We ran mBEEF on orthorhombic Sr2AuAl in #38 and found that its calculated E_g is 0.00 eV.